## β-Si3N4(0001) with 6.0 NH2 and 6.0 NH per nm², reaction Ta-N-H* + AlCl3 → Ta-N-AlCl2* + HCl (next cycle's ligand exchange; following N-H* + TaCl5 → N-TaCl4* + HCl and then N-TaCl4* + NH3 → N-TaCl3(NH2)* + HCl and then N-TaCl3(NH2)* + NH3 → N-TaCl2(NH2)2* + HCl and then N-TaCl2(NH2)2* + NH3 → N-TaCl(NH2)3* + HCl and then N-TaCl(NH2)3* + NH3 → N-Ta(NH2)4* + HCl; the grafted Ta is bonded to one NH of the surface), 1.50 nm² cell
r²SCAN+rVV10 results
pre-reaction HOMO level of the slab relative to E_vac: -4.36 eV
lowest unoccupied eigenvalue of the slab prior to the step (E_vac = 0): -0.98 eV
top of the slab's occupied states referenced to vacuum after the step once any gaseous product has left: -4.93 eV
slab ε_LUMO referenced to the vacuum level (after the step, any evolved gas removed): -1.77 eV

## α-cristobalite SiO2(101) with a single-silanol surface concentration of 4.9 × 10¹⁴ cm⁻², reaction O-H* + Al(acac)3 → O-Al(acac)2* + Hacac (first ligand exchange), 1.63 nm² cell
r²SCAN+rVV10 results
pre-reaction HOMO level of the slab relative to E_vac: -8.31 eV
lowest unoccupied eigenvalue of the slab prior to the step (E_vac = 0): -1.60 eV
top of the slab's occupied states referenced to vacuum after the step once any gaseous product has left: -5.93 eV
slab ε_LUMO referenced to the vacuum level (after the step, any evolved gas removed): -2.49 eV

## α-Al2O3(0001) hydroxylated to 15.3 bridging OH/nm², reaction O-Zr(NMe2)3* + H2O → O-Zr(NMe2)2(OH)* + HNMe2 (co-reactant's ligand exchange; following O-H* + Zr(NMe2)4 → O-Zr(NMe2)3* + HNMe2; the grafted Zr is bonded to one O and two OH of the surface), 1.37 nm² cell
r²SCAN+rVV10 results
pre-reaction HOMO level of the slab relative to E_vac: -4.54 eV
lowest unoccupied eigenvalue of the slab prior to the step (E_vac = 0): -0.97 eV
top of the slab's occupied states referenced to vacuum after the step once any gaseous product has left: -4.84 eV
slab ε_LUMO referenced to the vacuum level (after the step, any evolved gas removed): -1.01 eV

## otherwise clean AlN(10-10), reaction Cl* + H* → HCl(g) (recombinative desorption) at two top atoms that face each other across a trough (Al-Cl and N-H), 1.23 nm² cell
r²SCAN+rVV10 results
remark: its k-points omit Γ, so the gap may be too wide
pre-reaction HOMO level of the slab relative to E_vac: -5.84 eV
lowest unoccupied eigenvalue of the slab prior to the step (E_vac = 0): -2.94 eV
top of the slab's occupied states referenced to vacuum after the step once any gaseous product has left: -5.83 eV
slab ε_LUMO referenced to the vacuum level (after the step, any evolved gas removed): -2.42 eV

## otherwise passivated Si(110):H surface, reaction PH2* + H* → PH* + H2(g) (elimination from an adsorbed fragment; the group's H leaves with the other site's H) at two bonded surface atoms (Ge-PH2 and Ge-H), 1.25 nm² cell
r²SCAN+rVV10 results
remark: its k-points omit Γ, so the gap may be too wide; the path's product lies well above the lowest
top of the slab's occupied states referenced to vacuum after the step once any gaseous product has left: -5.13 eV
slab ε_LUMO referenced to the vacuum level (after the step, any evolved gas removed): -4.10 eV

## Si(100)-(2×1), with one H on each dimer atom, etch step (*Si)2(*SiH)SiH + F2(g) → (*Si)(*SiH)SiHF + *SiF (F2 breaking the Si-Si back bond; biaxially strained by -2%), 1.14 nm² cell
r²SCAN+rVV10 results
remark: its k-points omit Γ, so the gap may be too wide
E_HOMO (slab, before reaction, vs. vacuum): -5.05 eV
vacuum-referenced lowest unoccupied eigenvalue of the slab prior to the step: -3.39 eV
top of the slab's occupied states relative to vacuum at the end of the step, with any evolved gas removed: -5.36 eV
position of the slab's lowest empty electronic level after the step and loss of any gaseous product (vacuum level set to zero): -3.69 eV

## Ge(100)-(2×1), with one H on each dimer atom, etch step (*Ge)2(*GeH)Ge• + ClF3(g) → (*Ge)2(*GeH)GeF + ClF2(g) (the dangling bond taking F from ClF3), 1.28 nm² cell
r²SCAN+rVV10 results
remark: a structure isn't fully relaxed; its k-points omit Γ, so the gap may be too wide
top of the slab's occupied states relative to vacuum at the end of the step, with any evolved gas removed: -5.22 eV
position of the slab's lowest empty electronic level after the step and loss of any gaseous product (vacuum level set to zero): -3.82 eV